Calculated properties

Task: estimate the HSE06 result for the (11-20) surface of TiMo3Ga2C2 (P3m1) (6.1 Å film).
Answer: electronic DOS in a window of about ±0.2 eV centered on the Fermi energy 0.420 states/eV per atom

Q: What does optB86b-vdW give for a (11$\bar{2}$0)-oriented surface of Sc$_2$AsS (#166) (thickness t = 13.1 Å)?
A: The electronic DOS in a window of about ±0.2 eV centered on the Fermi energy is 0.532 states/eV per atom.

Task: estimate the r2SCAN+SOC result for a (010)-oriented surface of W$_5$V$_4$ (#12) (thickness t = 8.6 Å).
Answer: electronic DOS in a window of about ±0.2 eV centered on the Fermi energy 0.864 states/eV per atom

Task: estimate the LDA result for a (10$\bar{1}$0)-oriented surface of Mg$_2$BaLi$_2$Si$_2$ (#166) (thickness t = 6.5 Å).
Answer: electronic DOS in a window of about ±0.2 eV centered on the Fermi energy 0.391 states/eV per atom

Task: estimate the HSE06 result for a (001)-oriented surface of Ta$_4$HfC$_5$ (#87) (thickness t = 4.5 Å).
Answer: electronic DOS in a window of about ±0.2 eV centered on the Fermi energy 0.263 states/eV per atom

Task: estimate the r2SCAN result for a (110)-oriented surface of InCrHf$_2$ (#123) (thickness t = 9.2 Å).
Answer: electronic DOS in a window of about ±0.2 eV centered on the Fermi energy 1.173 states/eV per atom

Task: estimate the r2SCAN result for a slab cut parallel to the (10$\bar{1}$0) plane of NbTa$_2$ (~12 Å slab cut parallel to {211} of the cubic parent structure, with Zr occupying the outermost Ta sites).
Answer: electronic DOS in a window of about ±0.2 eV centered on the Fermi energy 1.300 states/eV per atom

Q: What does r2SCAN give for the (001) surface of HfFeGe (I4/mmm) (13.1 Å film)?
A: The electronic DOS in a window of about ±0.2 eV centered on the Fermi energy is 0.622 states/eV per atom, the degree of spin polarisation around E$_F$ is -23.93 % and the maximum atom-resolved spin moment is 2.656 μB.

Task: estimate the r2SCAN result for the (11-20) surface of Fe2PtNi (R-3m) (6.5 Å film).
Answer: electronic DOS in a window of about ±0.2 eV centered on the Fermi energy 0.769 states/eV per atom, degree of spin polarisation around E$_F$ -62.20 % and maximum atom-resolved spin moment 3.307 μB

Q: What does r2SCAN give for PdCoLaSb$_2$ (#129)?
A: The electronic DOS in a window of about ±0.2 eV centered on the Fermi energy is 0.432 states/eV per atom.

Q: What does HSE12s give for a (110)-oriented surface of Al$_3$Zr$_2$ (#83) (thickness t = 9.4 Å)?
A: The electronic DOS in a window of about ±0.2 eV centered on the Fermi energy is 0.573 states/eV per atom.

Q: What does r2SCAN give for a (11-20) film of LaFe2Si (about 8 Å thick (on the ordered crystal's own axes), with Mn for the outermost Fe)?
A: The electronic DOS in a window of about ±0.2 eV centered on the Fermi energy is 0.720 states/eV per atom, the degree of spin polarisation around E$_F$ is -18.51 % and the maximum atom-resolved spin moment is 3.880 μB.